First-principles data

Crystal; Space group; System; Theory; Remark; Result
NaLiTa2O6; R3; -; rSCAN; doubtful: it includes the strain energy of another functional's geometry; energy of mixing from LiTaO3 and NaTaO3 in the R3c structure 18.58 meV/atom
Si2GeSn; P3m1; -; DFT (PBEsol); -; density of states within about 0.4 eV of the Fermi level 0.077 states/eV per atom
Pt3PdBi3Sb5; P1; -; DFT (PBE); -; formation energy -0.3 eV per atom
PtZnGa2Al2; R3m; -; DFT (PBEsol); -; calculated band gap 0.0 eV
sinoite (Si2N2O); -; point defect Se_N, 1 in every 12 substituted; DFT (PBEsol); doubtful: it includes the strain energy of another functional's geometry; substitution energy 5.8 eV
In2SbGa6Al3P12; C2; -; DFT (PBEsol); doubtful: the cell and its end members may not have kept one structure; energy of mixing from InGa2AlP4 and SbGa2AlP4 in the Amm2 structure 17.27 meV/atom
Hf2TiS6; C2/m; sheet, 2 layers; DFT-LDA; -; calculated band gap 0.5 eV
Na2Te; -; thin (110)-oriented layer, t ≈ 8 Å, outermost Na atoms replaced with Ag; PBE+D3(BJ); -; calculated smallest direct gap 0.431 eV
SnHfSi2O8; Imm2; -; r2SCAN meta-GGA; -; mean electron effective mass 0.36 electron masses
HfVN2; Pmmn; (001) surface plane, slab thickness = 15.3 Å; DFT (PBE); -; density of states within about 0.2 eV of the Fermi level 0.520 states/eV per atom
InGaBAs3; P3m1; (11-20) surface plane, slab thickness = 7.9 Å; DFT (PBE); -; electron affinity 4.1 eV
ZrTi2N3; C2/c; -; DFT (PBEsol); -; density of states within about 0.4 eV of the Fermi level 0.411 states/eV per atom
TaSnSe2S2; -; sheet; DFT (PBE); -; density of states within about 0.4 eV of the Fermi level 0.326 states/eV per atom
HfZr5N6; C2/m; (010) surface plane, slab thickness = 9.6 Å; DFT (PBEsol); -; density of states within about 0.2 eV of the Fermi level 0.325 states/eV per atom
Al4PAs3; Cm; (010) surface plane, slab thickness = 4.0 Å; r2SCAN meta-GGA; -; ionization potential 6.0 eV
InAlS3; R32; point defect Sn_In, 1 in every 6 substituted; HSE06 hybrid DFT; doubtful; "net spin moment of the cell 0.500 μB; largest spin moment on one atom 0.129 μB"